Crystal	Symmetry	System	Theory	Remark	Result
adsorbed C$_2$H$_2$ on RhAl(110) (mixed Al/Rh termination, Al precoverage 15.8 nm⁻²)	-	1.01 nm² surface supercell	rev-vdW-DF2	this method missed its lab check on clean surfaces; the surface itself rearranges	E$_{ads}$ (negative if bound) -1.98 eV; ΔΔE_ads vs. clean surface (positive = weaker binding) 0.40 eV
alpha-quartz SiO2	P3221	C on O's site next to interstitial Cu, charge +2, spin 1/2, about C1 symmetry, nucleus: O with 2 Si at 1.68 to 1.69 Å and 1 Cu at 1.86 Å, 2.54 Å from the atom with the most spin	r2SCAN on HSE06 geometries	may be spin-contaminated	e²qQ/h for ¹⁷O 5.79 MHz; Voronoi spin population of the atom -0.009 electrons
zinc-blende SiGe	-	$\mathrm{V_{Ge}}$-$\mathrm{V_{Si}}$, an ordered alloy, charge +1, spin 1/2, about Cs symmetry, nucleus: Si with 4 Ge at 2.40 Å, 11.8 Å from the atom with the most spin	DD-PBE0 on HSE06 geometries	-	Voronoi spin population of the atom 0.008 electrons
lone Mo ad-atom directly on InAs(110), with no layer in between	-	-	r2SCAN+rVV10	the adatom is metastable, as it's lower once it enters or rearranges the surface; it lies within the top layers, so is no ordinary adatom; functionals disagree on its spin	adatom–As bond length (shortest) at the most stable site 2.53 Å; vertical adatom height in the most favourable adsorption site, referenced to the clean surface's outermost atom -0.32 Å; Bader charge at the most stable site 0.52 e; absolute value of the Hirshfeld-projected spin moment on the adatom, most stable site 3.00 Bohr magnetons
O vacancy near the interfaces of HfO$_2$ over SiO$_2$ on Si(110)	-	in a-SiO$_2$, 1.9 Å from the Si(110)/SiO$_2$ interface (top Si face, interface 1), site bonded to 2 Si	HSE	one site in one model; a nearby site is lower; a lower state of another sort isn't counted; the defect moves or rebonds away from this site; not converged with the cell's size; this method missed its lab check	effective electron correlation energy, U_eff, of the defect in charge state +1 -1.32 eV
bare Cu(111) slab	-	surface Cu atom (bonded to 9 Cu, and to O of the adsorbate; level with the adsorbate-free surface's top heavy atom; one of 3 alike) beside intact adsorbed OCH3, adsorbate coverage of 1.14 per nm²	PBEsol ΔSCF on r2SCAN+rVV10 geometries	-	BE(Cu 2p3/2) relative to the Fermi edge with single-line experimental calibration 932.41 eV; Cu 2p3/2 CLS relative to the substrate component -0.41 eV
splitting of surface-bound SiH$_2$I$_2$ into surface-bound SiHI$_2$ and one hydrogen adatom on the Si termination of C54-TiSi$_2$(111) precovered with CH$_3$CH(CH$_3$)O at an areal density of 4.4 nm⁻²	-	1.36 nm² surface supercell	harmonic transition-state theory on RPBE//rev-vdW-DF2	the surface itself rearranges; the layer rearranges into a lower form than its reference; an adsorbed state may be short-lived; the layer has a lower arrangement that the search missed; counts from the reactant's rearranged layer; the top may be too high, as its layer is in a higher form than the reactant's; the search may have missed a lower arrangement of the layer; the reactant is unbound in this method, so this means little	lg(k$_{fwd}$/s⁻¹) at 200 °C -25.0; lg(k$_{fwd}$/s⁻¹) at 300 °C -18.5; lg(k$_{fwd}$/s⁻¹) at 400 °C -14.0
magnesium interstitial in amorphous SnO$_2$	-	charge q = +2, average of all cells	r²SCAN	a learned potential made the glass	atoms-in-molecules charge of Mg at the migration TS 1.74 e; total spin moment at the transition state (TS) of the hop 0.0 Bohr magnetons; minimum Mg–neighbour separation at the saddle point of the migration path 1.83 Å; host strain energy at the saddle point of the hop 3.20 eV
Sc/V co-substituted Pca2₁ HfO$_2$ (Sc on 3.12% of cation sites, V on 3.12% of cation sites)	-	mechanically free, single SQS configuration Hf$_{30}$ScVO$_{64}$, uniform polarization flip, spacer layers turn polar and polar layers turn into spacers	LDA	not checked against measurements; another path to the same state is lower	polarisation switching barrier 112.0 meV per formula unit
cubic Sc2O3	Ia-3	Y migration by the vacancy mechanism, path: the lowest for long-range travel along one line, on Sc's site, paired with a vacancy of Sc, charge -3	GGA-PBEsol	a rival form or path lies close; not checked against measurements	volume of migration, defined as +∂E$_m$/∂p 0.6 Å3; dE_m/dε for in-plane biaxial strain, (001) plane (ε > 0 in tension, min. over orientations) -131 meV/%; strain derivative of the migration barrier for biaxial strain in the (001) plane (tensile positive), maximum over orientations 109 meV/%; lowest (signed) strain coefficient of the migration energy among orientations, under uniaxial tension along [110] -127 meV/%; maximum strain derivative of the migration barrier over orientations, uniaxial stress along [110] (tensile strain positive) 74 meV/%
ZnTe (space group F-43m) doped with 5.6×10²⁰ cm⁻³ I occupying 3.12% of the Te sublattice	-	neutral dopant repeated periodically, cell clamped at the dopant-free r2SCAN+rVV10 lattice, SO coupling ignored	LAK on r2SCAN geometries	the same calculation in HSE06 missed its lab check	rigid-band blue shift of the absorption edge of the undoped host at the same electron density 0.530 eV; optical mass m$_{opt}$ of the unperturbed host bands filled to the same electron concentration 0.254 m_e; unscreened plasma energy of the undoped host in the rigid-band approximation at the same electron concentration 1.74 eV
tantalum	No. 229	vacancy-assisted Sc migration, Ta-site substitutional–vacancy pair, vacancy also on the Ta site	optB86b-vdW on r2SCAN geometries	not checked against measurements	migration barrier in all three dimensions 0.83 eV; highest transition-state energy among the impurity hops, referenced to the ground-state impurity–vacancy complex 0.36 eV; vacancy–solute binding energy, positive for attraction 0.56 eV